Computed values

Crystal & Symmetry & System & Functional & Remark & Result & measured \\
\hline
BaB₂O₃F₂ & P3 & - & DFT (PBE) & - & net magnetic moment 0.0 μB per atom & - \\
LiHg₃ & P6₃/mmc & - & DFT (r2SCAN) & - & net magnetic moment 0.0 μB per atom & - \\
ZrNbN₃ & R3c & - & DFT (r2SCAN) & - & net magnetic moment 0.0 μB per atom & - \\
Ca₇As₃ & P6₃mc & - & the learned potential PET-MAD, at its own relaxed structure and not DFT's & - & volume in a learned potential, at its own relaxed structure 29.79 Å³ per atom; formation energy in a learned potential, at its own relaxed structures -1.017 eV per atom; energy above rivals in a learned potential, at its own relaxed structures 20 meV per atom & - \\
AcMg₂InSe₅ & Cmc2₁ & - & r2SCAN+rVV10 & - & net magnetic moment 0.0 μB per atom & - \\
MgHfO₃ (magnesium hafnate) & R3c & - & r2SCAN0 & - & calculated least direct gap 8.19 eV; density 7.44 g/cm³; energy above competing phases 38 meV/atom & - \\
Ca₃Fe₂O₅Br₂ & Imm2 & - & r2SCAN+U & - & net magnetic moment 0.0 μB per atom & - \\
NaMn₂SnS₆ & C2/m & - & DFT (r2SCAN) & the magnetic order is undecided & net magnetic moment 0.0 μB per atom & - \\
FeRuO₄ & I4₁md & - & r2SCAN+U & - & density 5.81 g/cm³ & - \\
TlAlF₄ (thallium tetrafluoroaluminate) & P4/mmm & - & r2SCAN+rVV10 & - & bulk modulus 74 GPa & - \\
CsNO₂ (cesium nitrite) & P2₁ & - & r2SCAN+rVV10 & - & calculated least direct gap 2.87 eV & - \\
CaMn₃Al₄O₁₂ & Im-3 & - & r2SCAN+U & - & density 4.55 g/cm³; energy above competing phases 56 meV/atom; states at Fermi level 0.26 per eV per atom & - \\
diopside (calcium magnesium metasilicate) & C2/c & - & DFT (r2SCAN) & - & net magnetic moment 0.0 μB per atom & - \\
HgAu2TeS & P31 & - & r2SCAN+rVV10 & - & net magnetic moment 0.0 μB per atom & - \\
Ag₄Ni₅O₁₀ & P3m1 & - & DFT (r2SCAN) & - & largest atomic moment 0.99 μB; magnetisation 0.23 T; size of the spin polarisation at Fermi level 100 %; lead of parallel spins over the best other order 2 meV per magnetic atom & - \\
AgCuB₂S₄ & I-4 & - & DD-r2SCANH with spin-orbit coupling & - & calculated band gap 3.0 eV & - \\
BeCO₃ (beryllium carbonate) & P3₁21 & - & an optimally tuned hybrid & - & calculated band gap 10.3 eV & - \\
Eu2Au2Cd & Immm & - & DFT (r2SCAN) & - & volume 26 Å³ per atom & - \\
NaAuAs & P6₃/mmc & - & DFT (r2SCAN) & - & volume 23 Å³ per atom & - \\
LiAlO₂ (lithium aluminate) & R-3m & - & DFT (r2SCAN) & - & formation energy -2.9 eV per atom & LiAlO2 (γ, P41212): formation enthalpy -3.0799 eV/atom (298.15 K, solution calorimetry) \\
clinopyroxene SrCoGe₂O₆ & - & - & r2SCAN+U & - & largest atomic moment 2.64 μB; magnetisation 0.00 T; lead of parallel spins over the best other order -3 meV per magnetic atom & - \\
KCu₂O₂ & Cmcm & - & hybrid DFT (HSE06) & - & formation energy -0.9 eV per atom & - \\
NbSCl & R3m & gap: HSE06, wavelength: 589, thickness: 500 & r2SCAN with independent particles and HSE06's gap, where absorption reaches 1 per μm & by direct transitions alone, 0.02 eV above the indirect gap & photon energy at which absorption reaches 1 per μm 1.17 eV & - \\
BaTa₂O₆ (barium metatantalate) & P-31m & - & PBE0 & - & net magnetic moment 0.0 μB per atom & - \\
K₂LuInBr₆ & Pc & - & r2SCAN+rVV10 & - & net magnetic moment 0.0 μB per atom & - \\
SrCdHf₂O₆ & Pmn2₁ & - & DFT (r2SCAN) & - & net magnetic moment 0.0 μB per atom & - \\
UCuSi & P6₃/mmc & - & DFT (r2SCAN) & - & formation energy -0.3 eV per atom & - \\
Re2TeSe3 & P-1 & - & optB86b-vdW & - & density 9.18 g/cm³; energy above competing phases 38 meV/atom & - \\
Nd₂O₂Te (neodymium oxytelluride) & I4/mmm & - & DFT (PBE) & - & density 6.89 g/cm³; energy above competing phases -149 meV/atom & - \\
NbS₄ & P-1 & - & HSEsol & - & calculated least direct gap 1.47 eV; density 3.28 g/cm³; energy above competing phases 22 meV/atom & NbS4 (amorphous): density 3.38 g/cm³ (mechanochemically prepared powder, gas pycnometry) \\
Fe₅O₃Cl₉ & Amm2 & - & r2SCAN+U+rVV10 & - & density 3.18 g/cm³ & - \\
KCoMn₂O₆ & C2/m & - & r2SCAN+U & - & net magnetic moment 0.6 μB per atom & - \\